1. wurtzite CoO(0001) with 5.7 bridging OH per nm² (a model of cobalt's native oxide), reaction Ru(EtCp)2 → C14H17Ru* + H* (by C-H scission; Ru(EtCp)2 = bis(ethylcyclopentadienyl)ruthenium) at a full inhibitor layer of acetic acid (bound by AcOH + OH* → C2H3O2* + H2O; 5.7 per nm²), 1.40 nm² cell, gas at 10 Pa: transition-state theory on r²SCAN+rVV10 (remark: not checked against measurements; a higher saddle may lie on the way; with estimated vibrations) activation energy of the reaction from the adsorbed state, from the local Arrhenius slope at 250 °C 2.43 eV, log10 of the forward prefactor in s⁻¹ at 250 °C, with the adsorbed state as the initial state 13.2, log10(k/s⁻¹) from the adsorbed state at 250 °C -10.2, log10 of the reverse rate constant in s⁻¹ at 250 °C 12.5, lg(r_f / s⁻¹) per site, reverse reaction excluded, T = 250 °C -19.2
2. amorphous Ta2O5 with 4.7 OH per nm², reaction O-[C4H12NSi]* + Ru(EtCp)2 → O-Ru(EtCp)* + [C4H12NSi]EtCp (Ru(EtCp)2 = bis(ethylcyclopentadienyl)ruthenium) at a full inhibitor layer of bis(dimethylamino)dimethylsilane (bound by SiMe2(NMe2)2 + H* → SiC4H12N* + C2H7N; 3.1 per nm²), 1.27 nm² cell, gas at 10 Pa: transition-state theory on rev-vdW-DF2//r²SCAN+rVV10 (remark: not checked against measurements; from a constrained structure, not a true saddle; one patch of a glass that a learned potential made; the slab has a lower form; with estimated vibrations) activation energy of the reaction from the adsorbed state, from the local Arrhenius slope at 250 °C 5.82 eV, log10(k/s⁻¹) from the adsorbed state at 250 °C -44.0, log10 γ (γ = reaction probability per collision) at 250 °C -58.1
3. a-SiO2 (4.1 OH/nm²), reaction O-H* + MoO2Cl2 → O-MoO2Cl* + HCl at a full inhibitor layer of pivalic acid (bound by tBuCOOH + OH* → C5H9O2* + H2O; 2.8 per nm²), less one molecule per cell,, 10 Pa gas pressure, 1.45 nm² cell: transition-state theory on r²SCAN+rVV10 (remark: not checked against measurements; one patch of a glass that a learned potential made; the slab has a lower form; with estimated vibrations) activation energy of the reaction from the adsorbed state, from the local Arrhenius slope at 400 °C 0.69 eV, log10 of the forward prefactor in s⁻¹ at 400 °C, with the adsorbed state as the initial state 13.2, log10(k/s⁻¹) from the adsorbed state at 400 °C 8.1, log10 of the reverse rate constant in s⁻¹ at 400 °C 10.9, log10 γ (γ = reaction probability per collision) at 400 °C -5.2
4. amorphous Si3N4 with 4.3 NH2 and 4.3 NH per nm², reaction N-H* + Hf(OiPr)4 → N-Hf(OiPr)3* + iPrOH (Hf(OiPr)4 = tetraisopropoxohafnium) at a full inhibitor layer of acetic acid (bound by AcOH + NH2* → C2H3O2* + NH3; 4.3 per nm²), 1.16 nm² cell, gas at 10 Pa: transition-state theory on rev-vdW-DF2//r²SCAN+rVV10 (remark: not checked against measurements; crowded by its periodic images; its edge-sharing tetrahedra may be unusually reactive; one patch of a glass that a learned potential made; the slab has a lower form; with estimated vibrations) activation energy of the reaction from the adsorbed state, from the local Arrhenius slope at 250 °C 1.72 eV, log10(k/s⁻¹) from the adsorbed state at 250 °C -3.5
5. bare tungsten(110), reaction Mo(NMe2)4 → C8H23MoN4* + H* (by C-H scission; Mo(NMe2)4 = tetrakis(dimethylamido)molybdenum) at a full inhibitor layer of acetylacetone (enol) (bound by Hacac → C5H7O2* + ½ H2; 2.7 per nm²), 10 Pa gas pressure, 1.48 nm² cell: transition-state theory on rev-vdW-DF2//r²SCAN+rVV10 (remark: not checked against measurements; with estimated vibrations) activation energy of the reaction from the adsorbed state, from the local Arrhenius slope at 250 °C 1.71 eV, log10(k/s⁻¹) from the adsorbed state at 250 °C -7.9, log10 γ (γ = reaction probability per collision) at 250 °C -21.3
6. a-HfO2 (6.7 OH/nm²), reaction O-H* + Hf(NMe2)4 → O-Hf(NMe2)3* + HNMe2 (Hf(NMe2)4 = tetrakis(dimethylamido)hafnium) at a full inhibitor layer of butylamine (bound by BuNH2 + OH* → C4H10N* + H2O; 4.2 per nm²), 10 Pa gas pressure, 1.19 nm² cell: transition-state theory on optB88-vdW//r²SCAN+rVV10 (remark: not checked against measurements; a surface atom is drawn up, over an unknown barrier; an unconfirmed saddle; one patch of a glass that a learned potential made; with estimated vibrations) activation energy of the reaction from the adsorbed state, from the local Arrhenius slope at 250 °C 2.39 eV, log10(k/s⁻¹) from the adsorbed state at 250 °C -13.2, log10 of the reverse rate constant in s⁻¹ at 250 °C 10.4, log10 γ (γ = reaction probability per collision) at 250 °C -23.5
7. hydroxylated m-ZrO2(-111) with 4.5 × 10¹⁴ bridging OH/cm², reaction O-H* + MoCl5 → O-MoCl4* + HCl at a full inhibitor layer of bis(dimethylamino)dimethylsilane (bound by SiMe2(NMe2)2 + H* → SiC4H12N* + C2H7N; 2.3 per nm²), less one molecule per cell,, 10 Pa gas pressure, 1.33 nm² cell: transition-state theory on r²SCAN+rVV10 (remark: not checked against measurements; with estimated vibrations) activation energy of the reaction from the adsorbed state, from the local Arrhenius slope at 400 °C 1.74 eV, log10 of the forward prefactor in s⁻¹ at 400 °C, with the adsorbed state as the initial state 13.6, log10(k/s⁻¹) from the adsorbed state at 400 °C 0.6, log10 of the reverse rate constant in s⁻¹ at 400 °C 3.4, log10 γ (γ = reaction probability per collision) at 400 °C 0.0
8. a-Al2O3 (7.2 OH/nm²), reaction OH* + HCOOH → O2CH* + H2O, 10 Pa gas pressure, 1.11 nm² cell: transition-state theory on rev-vdW-DF2//r²SCAN+rVV10 (remark: this method missed its lab check on sticking probabilities; includes a surface proton's move; one patch of a glass that a learned potential made; the slab has a lower form; with estimated vibrations) activation energy of the reaction from the adsorbed state, from the local Arrhenius slope at 250 °C 0.25 eV, log10(k/s⁻¹) from the adsorbed state at 250 °C 10.7
9. bare molybdenum(110), reaction Ru(EtCp)2 → C14H17Ru* + H* (by C-H scission; Ru(EtCp)2 = bis(ethylcyclopentadienyl)ruthenium) at a full inhibitor layer of acetic acid (bound by AcOH → C2H3O* + O* + ½ H2; 3.9 per nm²), less one molecule per cell,, 10 Pa gas pressure, 1.54 nm² cell: transition-state theory on rev-vdW-DF2//r²SCAN+rVV10 (remark: not checked against measurements; with estimated vibrations) activation energy of the reaction from the adsorbed state, from the local Arrhenius slope at 250 °C 0.72 eV, log10(k/s⁻¹) from the adsorbed state at 250 °C 5.9, log10 of the reverse rate constant in s⁻¹ at 250 °C 11.2, log10 γ (γ = reaction probability per collision) at 250 °C -3.3
10. bare ruthenium(0001), reaction HfCl4 → HfCl3* + Cl* at a full inhibitor layer of aniline (bound by aniline → C6H6N* + ½ H2; 1.9 per nm²), 10 Pa gas pressure, 1.57 nm² cell: transition-state theory on r²SCAN+rVV10 (remark: not checked against measurements; with estimated vibrations) activation energy of the reaction from the adsorbed state, from the local Arrhenius slope at 250 °C 0.05 eV, log10 of the forward prefactor in s⁻¹ at 250 °C, with the adsorbed state as the initial state 13.1, log10(k/s⁻¹) from the adsorbed state at 250 °C 12.7, log10 of the reverse rate constant in s⁻¹ at 250 °C 10.0, lg(r_f / s⁻¹) per site, reverse reaction excluded, T = 250 °C 4.1
11. clean TiN(100) surface, reaction Ru(tmm)(CO)3 → Ru(tmm)(CO)2* + CO* (Ru(tmm)(CO)3 = tricarbonyl(trimethylenemethane)ruthenium) at a full inhibitor layer of 1-hexyne (bound by BuCCH → C6H9* + ½ H2; 5.6 per nm²), 10 Pa gas pressure, 1.78 nm² cell: transition-state theory on optB88-vdW//r²SCAN+rVV10 (remark: not checked against measurements; a higher saddle may lie on the way; a spectator ligand has slipped on or left its metal; an unconfirmed saddle; its electronic state is in doubt; the inhibitors move aside, over an unknown barrier; with estimated vibrations) activation energy of the reaction from the adsorbed state, from the local Arrhenius slope at 250 °C 2.63 eV, log10(k/s⁻¹) from the adsorbed state at 250 °C -14.1, lg(r_f / s⁻¹) per site, reverse reaction excluded, T = 250 °C -23.6
12. amorphous MoO3 with 4.1 OH/nm² (model of the native oxide on Mo), reaction MoF6 → MoF5* + F* (with one of the surface's OH pulled off it and onto the Mo, so that the unit has no bond to the surface), 10 Pa gas pressure, 1.46 nm² cell: transition-state theory on r²SCAN+rVV10 (remark: this method missed its lab check on sticking probabilities; from a constrained structure, not a true saddle; one patch of a glass that a learned potential made; with estimated vibrations) activation energy of the reaction from the adsorbed state, from the local Arrhenius slope at 250 °C 0.38 eV, log10 of the forward prefactor in s⁻¹ at 250 °C, with the adsorbed state as the initial state 14.0, log10(k/s⁻¹) from the adsorbed state at 250 °C 10.3, lg(r_f / s⁻¹) per site, reverse reaction excluded, T = 250 °C 0.9
13. bare C54-TiSi2(001), reaction MoO2Cl2 → MoO2Cl* + Cl* at a full inhibitor layer of acetylacetone (enol) (bound by Hacac → C5H7O2* + H*; 2.6 per nm²), 1.57 nm² cell, gas at 10 Pa: transition-state theory on r²SCAN+rVV10 (remark: not checked against measurements; from a constrained structure, not a true saddle; the adsorbed precursor is ionized, so this holds only at about one per cell; the inhibitors move aside, over an unknown barrier; the slab has a lower form; the top may be a constrained point on the way into the layer; with estimated vibrations) activation energy of the reaction from the adsorbed state, from the local Arrhenius slope at 400 °C 0.11 eV, log10 of the forward prefactor in s⁻¹ at 400 °C, with the adsorbed state as the initial state 12.2, log10(k/s⁻¹) from the adsorbed state at 400 °C 11.3, lg(r_f / s⁻¹) per site, reverse reaction excluded, T = 400 °C 4.2